formula & symmetry & case & method & remark & result \\
\hline
gas-phase reaction Zr(NH2)3(NMe2) → Zr(NH2)3 + NMe2 & - & - & a collision-limit estimate on CCSD(T)//PBE0-D3(BJ) & not checked against measurements & log10 k∞ (s⁻¹), upper bound, 200 °C -21.8; log10 k∞ (s⁻¹), upper bound, 300 °C -14.7; log10 k∞ (s⁻¹), upper bound, 400 °C -9.7 \\
O-site F dopant in amorphous InGaZnO (In/Ga/Zn = 4/2/3) & - & first shell of the O site before the defect is introduced: Ga at 1.85 Å, In at 2.09 and 2.14 Å & DFT-HSE06 & a learned potential made the glass; not checked against measurements; one site in one model & reaction energy for filling the oxygen vacancy with ½F2 (charge state 0 → +1, Fermi level at the CBM, negative if favorable) -4.61 eV; reaction energy for filling the oxygen vacancy with ½F2 (charge state +2 → +1, Fermi level at the CBM, negative if favorable) -4.51 eV \\
diamond cubic Si & Fd-3m & B on Si's site next to interstitial Fe, charge 0, C3v symmetry & DFT-r2SCAN & further local modes may be missing & B–Si separation averaged over 4 neighbours of the defect's boron atom (64-site supercell, single-k-point sampling) 2.116 Å; net integrated spin magnetization 3 μB \\
gaseous MoCp2H2 & - & name: bis(cyclopentadienyl)dihydridomolybdenum & binary-encounter-Bethe (BEB) theory on Hartree-Fock orbitals with an ωB97M-V threshold & not checked against measurements; Hartree-Fock's electronic state may differ from DFT's & total electron-impact ionization cross section at 50 eV 27.2 Å²; total electron-impact ionization cross section at 70 eV 28.5 Å²; total electron-impact ionization cross section at 100 eV 27.5 Å²; total electron-impact ionization cross section at 200 eV 21.6 Å²; total electron-impact ionization cross section at 500 eV 12.6 Å²; total electron-impact ionization cross section at 1000 eV 7.64 Å² \\
a free-standing (111) film of 5 cation layers cut from monoclinic (P21/c) Hf0.5Zr0.5O2 & - & Hf and Zr in alternate planes, with 3 H2O taken up on each face per 49 Å² cell & one-shot HSE06 on r2SCAN+rVV10 orbitals and geometries & not checked against measurements; sensitive to the arrangement of H & IP − IP_bare (each from the bulk valence band edge and averaged over both faces) -0.57 eV \\
gas-phase reaction GeF4 + NH3 → GeF3(NH2) + HF & - & - & CCSD(T)//PBE0-D3(BJ) & not checked against measurements & ΔH_298K for the reaction 15.2 kJ/mol \\
reaction Ti(CH3CH(CH3)O)4(g) + 3/2 [AlH(CH3)2]2(g) → Al3Ti(s) + 4 CH3C(CH3)O(g) + 3/4 C2H4(g) + 2 H2(g) + 9/2 CH4(g) & - & - & r2SCAN+rVV10//rev-vdW-DF2 & this method missed its lab check, putting depositions too far uphill & E_elec(products) − E_elec(reactants) 4.79 eV; reaction Gibbs energy at 200 °C with all gaseous species at partial pressures of 1 bar -1.25 eV; reaction Gibbs energy at 300 °C with all gaseous species at partial pressures of 1 bar -2.40 eV; reaction Gibbs energy at 400 °C with all gaseous species at partial pressures of 1 bar -3.53 eV \\
gas-phase dissociative electron attachment e⁻ + InCl2(NEtMe) → InCl2 + NEtMe⁻ & - & - & PBE0-D3(BJ)//ωB97X-D3(BJ) & not checked against measurements & Eth (thermochemical, 0 K) 1.71 eV \\
amorphous In-Ga-Zn oxide (In:Ga:Zn = 1:3:2) & - & Zn atom (bonded to 4 O; 3.98 Å from the defect) at an O vacancy (charge 0; the missing O was bonded to 1 In, 1 Ga and 2 Zn; nearest metals Ga at 1.5 Å, Zn at 1.5 Å, Zn at 2.3 Å, In at 2.7 Å and Ga at 3.4 Å) & LAK on r2SCAN geometries & such values missed their lab check; a learned potential made the glass & ⁶⁷Zn quadrupole coupling constant (C_Q) 31.8 MHz \\
δ-ZnCl2(100) & - & reaction Zn(HCOO)2* → Zn vacancy + Zn(HCOO)2(g) at a top Zn atom (originally bonded to 4 Cl), 1.82 nm² cell & rev-vdW-DF2//r2SCAN+rVV10 & not checked against measurements & ΔE_des of the etch product 2.58 eV \\
perovskite SrTiO3:Mg,W (1 Mg_Ti + 1 W_Ti per 4 f.u.) & - & lowest arrangement found, stress-free, space group P-1, pseudocubic axes a ≤ b ≤ c, single domain at 0 K and fixed strain & r2SCAN+rVV10 with PBEsol's Born charges and ε∞ & this method missed its lab check; functionals disagree over twofold along one direction; its symmetry isn't settled; omits the quantum motion that keeps real SrTiO3 non-polar & minimum principal static relative permittivity 129; intermediate principal static dielectric constant 167; largest principal component of the total (electronic + ionic) static dielectric tensor 174 \\
reaction PtBr(CO)(g) + e⁻ → Pt(CO)⁺(g) + Br(g) + 2e⁻ & - & - & B2GP-PLYP-D3(BJ)//ωB97X-D3(BJ) & not checked against measurements & Eth (thermochemical, 0 K) 11.86 eV \\
amorphous phase of InGaZnO4 (3 K/ps quench) & - & Ga atom (bonded to 5 O; 3.75 Å from the defect) at an O vacancy (charge 0; the missing O was bonded to 2 Ga and 2 Zn; nearest metals Ga at 1.5 Å, Zn at 1.8 Å, Zn at 1.9 Å, Ga at 2.4 Å and Zn at 3.5 Å) & HSE06 on r2SCAN geometries & such values missed their lab check; a learned potential made the glass; the sign means little, as η is near 1 & nuclear quadrupole coupling constant C_Q of ⁷¹Ga 9.5 MHz \\
gaseous BMeBr2 & - & name: dibromo(methyl)borane & ωB97M-V//ωB97X-D3(BJ) & - & vertical ionization energy 10.49 eV; ionization energy (adiabatic) 10.08 eV \\
vanadium nitride & #187 & vacancy-assisted tungsten migration, on the V sublattice, in a pair with one V vacancy & DFT-r2SCAN & - & Bader charge of W in the lowest-energy configuration 1.79 e; magnetic moment of the tungsten atom in the minimum-energy configuration 0.0 μB; defect-induced volume change upon relaxation, lowest-energy state 0.9 Å³; nearest tungsten-nitrogen separation in the lowest-energy state 2.05 Å \\
first transition state in the aqueous cleavage of the Si-O bond of Si(OH)3-OGa(OH)2(H2O) (a cluster model of a silicate of Ga) by acid hydrolysis with H3O⁺ & - & 3 further explicit waters, etchant at 1 mol/L, associative path; at this point: Si-O forms & ωB97M-V/SMD//B3LYP-D4 & - & Wiberg bond index of the Si–O bond to the leaving group 0.55; IAO charge on the central Si atom 1.91 e; charge of the departing O atom in the intrinsic atomic orbital basis -0.84 e; forming-bond Si–O Wiberg index 0.21 \\